Within r²SCAN on r²SCAN+rVV10 geometries, a Pca2_1 Hf0.5Zr0.5O2 (011) slab in vacuum (8 cation layers) (polar axis along c, alternating Hf/Zr layers, 3 OH⁻ added to the positive face and 3 H⁺ to the negative face per 1×2 cell (75 Å²)) (remark: not checked against measurements; includes the effect of the field from its faces' net charge; it may have no barrier to the lower form; only metastable) is found to have a slab energy in excess of the bulk crystal and free H2O at 0 K, divided by the total area of both surfaces of 0.987 J/m2 and an E_rel w.r.t. monoclinic P21/c bulk and H2O(g) at 0 K of 343.4 meV per cation.